Calculations on the reaction O-Si(nPr)(OMe)2* + H2O → O-Si(nPr)(OH)(OMe)* + MeOH (co-reactant's ligand exchange; following O-H* + Si(nPr)(OMe)3 → O-Si(nPr)(OMe)2* + MeOH; the grafted Si is bonded to one O of the surface) on α-cristobalite SiO$_{2}$(101) with 4.9 single Si-OH groups per nm² (1.63 nm² cell) with ωB97M-V//r2SCAN+rVV10 with a CCSD(T) cluster correction (remark: r2SCAN+rVV10 missed its lab check on barriers; a higher saddle may lie on the way) yield an activation energy with respect to the adsorbed reactant of 1.54 eV, a saddle-point energy relative to the separated reactants of 0.88 eV and a reverse barrier height with respect to the products in their adsorbed state of 1.27 eV.

With ωB97M-V//r2SCAN+rVV10, we obtain for the reaction H* + H* → H2(g) (recombinative desorption) with one atom from each of two neighbouring top atoms that aren't dimerised (SiH-H and SiH-H) on H-covered Si(001)-2×1 (2.36 nm² cell) (remark: r2SCAN+rVV10 missed its lab check on barriers; a lower path may exist) a reaction barrier of 2.99 eV and a reverse barrier height with respect to the products in their adsorbed state of 2.71 eV.